DFT-HSE06 predicts that Ni6AlTe2 (No. 107) (remark: doubtful: it includes the strain energy of another functional's geometry) has a formation energy of -0.33 eV atom⁻¹.
DFT-r2SCAN predicts that Ti3Pt2NiSi3 (No. 156) (+1% uniaxial strain parallel to [11-20]) has a directionally averaged hole effective mass (harmonic mean) of 1.745 m0, an elastic strain energy of 1.004 meV/atom and a tension-positive uniaxial stress of 2.172 GPa.
EV93 gives Sr2Bi2O2S3 (C2/m) an electron effective mass m* of 0.48 m0.
r2SCAN+rVV10 predicts that LaYO2Te (No. 107) (-2.4% isotropic strain within the (001) plane) has a volume per atom of 19.9 Å^3/atom.
rev-vdW-DF2 gives SnGeSe2 (Pmn21) (+1% uniaxial strain along [100], other dimensions held) a theoretical direct gap Eg,dir of 0.787 eV.
rev-vdW-DF2 gives ScSeCl7 (No. 1) a volume per atom of 27.8 Å^3/atom.
vdW-DF2 predicts that MnRh2Pb4 (No. 123) (remark: not the ground state) has a DOS near EF (about ±0.4 eV) of 0.717 states/eV per atom and a largest single-site spin moment (m_max) of 3.898 Bohr magnetons.
MACE-MPA-0 (machine-learned potential) predicts that MnRhCoGe (No. 216) has a volume per atom of 13.1 Å^3/atom.